SiF3-H oxidation at the Si-H bond (oxidant: AcOOH, solvent: water), 3 extra explicit H2O, [etchant] = 1 M, multistep oxidation pathway | DLPNO-CCSD(T)/CBS//B3LYP-D4 plus ωB97M-V/SMD solvation (remark: this method missed its lab check; the change with temperature is unreliable; B3LYP-D4 and ωB97M-V disagree, so the saddle may be misplaced) | log10 of the Eyring rate per bond in s⁻¹ (80 °C, 1 mol/L of etchant): 1.3
HF-induced splitting of the Si–N bond in a water-solvated silicon nitride cluster (Si(NHSiH3)(NH2)2-NHSiH3), with 3 extra explicit water molecules and 1 M etchant, via an associative route | PBE0-D3(BJ)/SMD//B3LYP-D4 (remark: this method missed its lab check; the change with temperature is unreliable; probably overstates the barrier, as another protonated group would leave first; ωB97M-V's Si-N barriers are far below those from measured etch rates) | log10 of the Eyring rate per bond in s⁻¹ (80 °C, 1 mol/L of etchant): 3.9
the aqueous cleavage of the Si-O bond of Si(OSiH3)(OH)2-OH (a cluster model of SiO2) by HF with H3O⁺, 3 further explicit waters, etchant at 1 mol/L, its parts already together, associative path | r2SCAN-D4/SMD//B3LYP-D4 (remark: this method missed its lab check; the change with temperature is unreliable) | log10 of the Eyring rate per bond in s⁻¹ (80 °C, 1 mol/L of preassociated etchant): 2.4
Si–O bond cleavage in Si(OH)F2-OSiH3 (a cluster model of SiO2) by NH2O⁻ in aqueous solution, with 3 extra explicit water molecules and 1 M etchant, via an associative route | ωB97M-V/C-PCM//B3LYP-D4 (remark: this method missed its lab check; the change with temperature is unreliable) | log10 of the Eyring rate per bond in s⁻¹ (80 °C, 1 mol/L of etchant): 1.3
cleavage of the Si-O bond in Si(SiH3)3-OH (Si cluster model) by aqueous HF, with 3 extra explicit water molecules and 1 M etchant, via an associative route | PBE0-D3(BJ)/SMD//B3LYP-D4 (remark: this method missed its lab check; the change with temperature is unreliable) | log10 of the Eyring rate per bond in s⁻¹ (80 °C, 1 mol/L of etchant): 1.0
aqueous oxidation of the Si-Si bond of SiH2-SiH2 in the ring SiH2(SiH2)5 (a cluster model of amorphous silicon) by HO2⁻, 3 extra explicit H2O, [etchant] = 1 M, multistep oxidation pathway | LC-ωPBE-D3(BJ)/SMD//B3LYP-D4 (remark: this method missed its lab check; the change with temperature is unreliable) | log10 of the Eyring rate per bond in s⁻¹ (80 °C, 1 mol/L of etchant): 0.6
aqueous reaction GeH3-OH + H3PO4 (Ge-O bond cleavage), with 3 extra explicit water molecules and 1 M etchant, via an associative route | PBE0-D3(BJ)/SMD//B3LYP-D4 (remark: this method missed its lab check; the change with temperature is unreliable) | log10 of the Eyring rate per bond in s⁻¹ (80 °C, 1 mol/L of etchant): 4.0 | log10 of the Eyring rate per bond in s⁻¹ (160 °C, 1 mol/L of etchant): 4.0
Si-N bond-breaking reaction in wet etching of silicon nitride by aqueous H3PO4 plus H3O⁺ (cluster model Si(NH2)3-NHSiH3), 3 more waters included explicitly, 1 mol dm⁻³ etchant with its components already associated, proceeds associatively | LC-ωPBE-D3(BJ)/SMD//B3LYP-D4 (remark: this method missed its lab check; the change with temperature is unreliable; probably overstates the barrier, as another protonated group would leave first; ωB97M-V's Si-N barriers are far below those from measured etch rates) | log10 of the Eyring rate per bond in s⁻¹ (80 °C, 1 mol/L of preassociated etchant): 5.4 | log10 of the Eyring rate per bond in s⁻¹ (160 °C, 1 mol/L of preassociated etchant): 6.9
Si-Cl bond cleavage in SiH2(SiH3)-Cl (cluster model of halogen-etched Si) by aqueous OH⁻, 3 additional explicit water molecules, 1 M etchant, direct pathway without adduct formation | DLPNO-CCSD(T)/CBS//B3LYP-D4 plus ωB97M-V/SMD solvation (remark: this method missed its lab check; the change with temperature is unreliable; rough, as its top isn't a saddle) | log10 of the Eyring rate per bond in s⁻¹ (80 °C, 1 mol/L of etchant): 6.9
neutral Ga–As bond hydrolysis in Ga(OH)2(H2O)–AsH2 (GaAs cluster model) in water, hydrolysis in pure water, 3 additional explicit water molecules | DLPNO-CCSD(T)/CBS//B3LYP-D4 plus ωB97M-V/SMD solvation (remark: this method missed its lab check; the change with temperature is unreliable; rough, as its top isn't a saddle; the metal has fewer neighbors than in many solids, so may react far more easily than its film; the metal may hold too few waters; ωB97M-V's barriers on metals are below measured ones) | log10 of the Eyring rate per bond in s⁻¹ (80 °C, in pure water): -1.6 | log10 of the Eyring rate per bond in s⁻¹ (160 °C, in pure water): -0.6
aqueous cleavage of the Hf-O bond of Hf(OH)3-OTi(OH)3 (a cluster model of doped or mixed HfO2) by H3PO4, plus 3 explicit H2O, etchant conc. 1 M, route beginning with attachment of the incoming group to the metal | LC-ωPBE-D3(BJ)/SMD//B3LYP-D4 (remark: this method missed its lab check; the change with temperature is unreliable; the metal has fewer neighbors than in many solids, so may react far more easily than its film; the metal may hold too few waters; ωB97M-V's barriers on metals are below measured ones; forms with a further bridge, which can be much lower, were left out) | log10 of the Eyring rate per bond in s⁻¹ (80 °C, 1 mol/L of etchant): 0.7 | log10 of the Eyring rate per bond in s⁻¹ (160 °C, 1 mol/L of etchant): 2.7
cleavage by aqueous HBr of the Ti–N bond in a Ti(OH)3-NHTi(OH)3 cluster modeling the oxidized surface of titanium nitride, 3 additional explicit water molecules, 1 M preassociated etchant, incoming ligand binds to the metal first | PBE0-D3(BJ)/SMD//B3LYP-D4 (remark: this method missed its lab check; the change with temperature is unreliable; the metal has fewer neighbors than in many solids, so may react far more easily than its film; the metal may hold too few waters; ωB97M-V's barriers on metals are below measured ones; forms with a further bridge, which can be much lower, were left out) | log10 of the Eyring rate per bond in s⁻¹ (80 °C, 1 mol/L of preassociated etchant): 7.5
reaction of the F⁻ anion with the silicon nitride model compound Si(NHSiH3)2(OH)-NHSiH3 to break the Si–N bond under aqueous conditions, with 3 extra explicit water molecules and 1 M etchant, via an associative route | DLPNO-CCSD(T)/CBS//B3LYP-D4 plus ωB97M-V/SMD solvation (remark: this method missed its lab check; the change with temperature is unreliable; ωB97M-V's Si-N barriers are far below those from measured etch rates) | log10 of the Eyring rate per bond in s⁻¹ (80 °C, 1 mol/L of etchant): 0.5
Si–N bond cleavage by aqueous OH⁻ in the silicon nitride cluster model Si(NH2)2F-NHSiH3, 1 further explicit water, etchant at 1 mol/L, associative path | ωB97M-V/C-PCM//B3LYP-D4 (remark: this method missed its lab check; the change with temperature is unreliable; with so few waters the separated reactants lie too high, so the etchant seems too reactive; ωB97M-V's Si-N barriers are far below those from measured etch rates) | log10 of the Eyring rate per bond in s⁻¹ (80 °C, 1 mol/L of etchant): 5.4
aqueous cleavage of the Si-F bond of Si(OSiH3)3-F (a cluster model of fluorinated SiO2) by water, extra explicit H2O: 3, medium: pure water, mechanism: associative | PBE0-D3(BJ)/SMD//B3LYP-D4 (remark: this method missed its lab check; the change with temperature is unreliable) | log10 of the Eyring rate per bond in s⁻¹ (80 °C, in pure water): 1.5 | log10 of the Eyring rate per bond in s⁻¹ (160 °C, in pure water): 1.7
Si-O bond breaking by H3PO4(aq) in SiO2 modeled as a Si(OH)F2-OSiH3 cluster, with 3 extra explicit water molecules and 1 M etchant, via an associative route | DLPNO-CCSD(T)/CBS//B3LYP-D4 plus ωB97M-V/SMD solvation (remark: this method missed its lab check; the change with temperature is unreliable) | log10 of the Eyring rate per bond in s⁻¹ (80 °C, 1 mol/L of etchant): 2.5 | log10 of the Eyring rate per bond in s⁻¹ (160 °C, 1 mol/L of etchant): 2.5
H3O⁺-mediated Si–O bond hydrolysis in Si(OSiH3)3–OH (SiO2 cluster model) in aqueous solution, with 3 extra explicit water molecules and 1 M etchant, via an associative route | LC-ωPBE-D3(BJ)/SMD//B3LYP-D4 (remark: this method missed its lab check; the change with temperature is unreliable; probably too high, as the hydronium must stay beside the bond) | log10 of the Eyring rate per bond in s⁻¹ (80 °C, 1 mol/L of etchant): -0.3 | log10 of the Eyring rate per bond in s⁻¹ (160 °C, 1 mol/L of etchant): 0.4
the aqueous cleavage of the Si-H bond of SiH2(SiH3)-H (a cluster model of silicon) by HF2⁻, 3 further explicit waters, etchant at 1 mol/L, associative path | r2SCAN-D4/SMD//B3LYP-D4 (remark: this method missed its lab check; the change with temperature is unreliable) | log10 of the Eyring rate per bond in s⁻¹ (80 °C, 1 mol/L of etchant): 2.3
aqueous-phase Si–O bond scission via O-attack of NH2OH on the SiO2 model cluster Si(OSiH3)2(OH)-OSiH3, with 3 extra explicit water molecules and 1 M etchant, via an associative route | PBE0-D3(BJ)/SMD//B3LYP-D4 (remark: this method missed its lab check; the change with temperature is unreliable) | log10 of the Eyring rate per bond in s⁻¹ (80 °C, 1 mol/L of etchant): -2.2
H3O⁺-mediated In–N bond hydrolysis in In(OH)2(H2O)–NHIn(OH)2(H2O) (InN cluster model) in aqueous solution, explicit solvation by 3 extra waters, 1 molar etchant, hydrolytic mechanism | LC-ωPBE-D3(BJ)/SMD//B3LYP-D4 (remark: this method missed its lab check; the change with temperature is unreliable; the metal has fewer neighbors than in many solids, so may react far more easily than its film; the metal may hold too few waters; ωB97M-V's barriers on metals are below measured ones; forms with a further bridge, which can be much lower, were left out) | log10 of the Eyring rate per bond in s⁻¹ (80 °C, 1 mol/L of etchant): 1.1 | log10 of the Eyring rate per bond in s⁻¹ (160 °C, 1 mol/L of etchant): 3.2
Ga–O bond cleavage in GaF2(H2O)-OGa(OH)2(H2O) (a cluster model of Ga2O3) by OH⁻ in aqueous solution, explicit solvation by 3 extra waters, 1 molar etchant, hydrolytic mechanism | r2SCAN-D4/SMD//B3LYP-D4 (remark: this method missed its lab check; the change with temperature is unreliable; the metal has fewer neighbors than in many solids, so may react far more easily than its film; the metal may hold too few waters; ωB97M-V's barriers on metals are below measured ones; forms with a further bridge, which can be much lower, were left out) | log10 of the Eyring rate per bond in s⁻¹ (80 °C, 1 mol/L of etchant): 8.5
OH⁻ attack on SiH(GeH3)F–H (molecular model of SiGe) in water with rupture of the Si–H bond, with 3 extra explicit water molecules and 1 M etchant, via an associative route | r2SCAN-D4/SMD//B3LYP-D4 (remark: this method missed its lab check; the change with temperature is unreliable; rough, as its top isn't a saddle) | log10 of the Eyring rate per bond in s⁻¹ (80 °C, 1 mol/L of etchant): 6.8
HF2⁻-induced Si–Si cleavage of Si(SiH3)3-SiH3 in water (cluster model for Si), with 3 extra explicit water molecules and 1 M etchant, via an associative route | PBE0-D3(BJ)/SMD//B3LYP-D4 (remark: this method missed its lab check; the change with temperature is unreliable) | log10 of the Eyring rate per bond in s⁻¹ (80 °C, 1 mol/L of etchant): -9.9
Si–H bond oxidation in SiHF2-H by aqueous HO2⁻, 3 extra explicit H2O, [etchant] = 1 M, multistep oxidation pathway | ωB97M-V/C-PCM//B3LYP-D4 (remark: this method missed its lab check; the change with temperature is unreliable; probably too high, as this functional overestimates saddles with a long O-O bond) | log10 of the Eyring rate per bond in s⁻¹ (80 °C, 1 mol/L of etchant): -0.1
Si-Ge bond breaking by HF(aq) in SiGe modeled as a SiH2F-GeH3 cluster, with 3 extra explicit water molecules and 1 M etchant, via an associative route | DLPNO-CCSD(T)/CBS//B3LYP-D4 plus ωB97M-V/SMD solvation (remark: this method missed its lab check; the change with temperature is unreliable; ωB97M-V's barriers for Ge and SiGe are far above those from measured etch rates) | log10 of the Eyring rate per bond in s⁻¹ (80 °C, 1 mol/L of etchant): 0.0
wet-etch reaction in which aqueous H3O⁺ hydrolyzes the Si-N bond of SiH3-NHSiH3 (a molecular model of polysilazane or H-rich nitride), with 3 extra explicit water molecules and 1 M etchant, via an associative route | LC-ωPBE-D3(BJ)/SMD//B3LYP-D4 (remark: this method missed its lab check; the change with temperature is unreliable; rough, as its top isn't a saddle; ωB97M-V's Si-N barriers are far below those from measured etch rates) | log10 of the Eyring rate per bond in s⁻¹ (80 °C, 1 mol/L of etchant): 6.0 | log10 of the Eyring rate per bond in s⁻¹ (160 °C, 1 mol/L of etchant): 6.0
the aqueous cleavage of the Si-C bond of SiF3-CH3 (a cluster model of a low-k organosilicate) by HF, 6 further explicit waters, etchant at 1 mol/L, associative path | LC-ωPBE-D3(BJ)/SMD//B3LYP-D4 (remark: this method missed its lab check; the change with temperature is unreliable) | log10 of the Eyring rate per bond in s⁻¹ (80 °C, 1 mol/L of etchant): -11.0
the aqueous cleavage of the Y-O bond of YCl2(H2O)-OY(OH)2(H2O) (a cluster model of Y2O3) by water, 3 further explicit waters, in pure water, hydrolysis | r2SCAN-D4/SMD//B3LYP-D4 (remark: this method missed its lab check; the change with temperature is unreliable; the metal has fewer neighbors than in many solids, so may react far more easily than its film; the metal may hold too few waters; ωB97M-V's barriers on metals are below measured ones; forms with a further bridge, which can be much lower, were left out) | log10 of the Eyring rate per bond in s⁻¹ (80 °C, in pure water): 7.9 | log10 of the Eyring rate per bond in s⁻¹ (160 °C, in pure water): 9.0
the aqueous oxidation of the Si-Si bond of Si(OH)F2-SiH3 (a cluster model of silicon) by HO2⁻, 3 further explicit waters, etchant at 1 mol/L, multistep oxidation | DLPNO-CCSD(T)/CBS//B3LYP-D4 plus ωB97M-V/SMD solvation (remark: this method missed its lab check; the change with temperature is unreliable) | log10 of the Eyring rate per bond in s⁻¹ (80 °C, 1 mol/L of etchant): 6.5
aqueous cleavage of the Hf-N bond of Hf(NH2)3-NHHf(NH2)3 (a cluster model of a nitrogen-rich nitride of Hf) by H3PO4, plus 3 explicit H2O, etchant conc. 1 M, route beginning with attachment of the incoming group to the metal | PBE0-D3(BJ)/SMD//B3LYP-D4 (remark: this method missed its lab check; the change with temperature is unreliable; another path, with a much lower barrier, may be taken instead; the metal has fewer neighbors than in many solids, so may react far more easily than its film; the metal may hold too few waters; ωB97M-V's barriers on metals are below measured ones; forms with a further bridge, which can be much lower, were left out) | log10 of the Eyring rate per bond in s⁻¹ (80 °C, 1 mol/L of etchant): 2.0 | log10 of the Eyring rate per bond in s⁻¹ (160 °C, 1 mol/L of etchant): 4.1
Hf–O bond cleavage in Hf(OH)2F-OHf(OH)3 (a cluster model of HfO2) by OH⁻ in aqueous solution, explicit solvation by 3 extra waters, 1 molar etchant, hydrolytic mechanism | LC-ωPBE-D3(BJ)/SMD//B3LYP-D4 (remark: this method missed its lab check; the change with temperature is unreliable; the metal has fewer neighbors than in many solids, so may react far more easily than its film; the metal may hold too few waters; ωB97M-V's barriers on metals are below measured ones; forms with a further bridge, which can be much lower, were left out) | log10 of the Eyring rate per bond in s⁻¹ (80 °C, 1 mol/L of etchant): 4.2
the aqueous cleavage of the Ge-H bond of Ge(GeH3)2(SiH3)-H (a cluster model of SiGe) by HF2⁻, 3 further explicit waters, etchant at 1 mol/L, direct path with no adduct | LC-ωPBE-D3(BJ)/SMD//B3LYP-D4 (remark: this method missed its lab check; the change with temperature is unreliable; ωB97M-V's barriers for Ge and SiGe are far above those from measured etch rates) | log10 of the Eyring rate per bond in s⁻¹ (80 °C, 1 mol/L of etchant): -9.7